First-principles data

Crystal, Space group, Functional, "Energy of mixing ΔE_mix (reference states: Ba2Zn4AlSn3 and Sr2Zn4AlSn3, both in space group P-4m2) [meV per atom]"
BaSrZn4AlSn3, I212121, PBEsol, 2.691